compound; space group; system; theory; remark; workfunction [eV]
MgNi2Ga; -; (110) film, about 8 Å thick, with Al for the outermost Ga; DFT-PBEsol; -; 4.33
FeCo4Al5; P4/mmm; (110) surface, 4.0 Å film; DFT (r2SCAN); doubtful; 4.36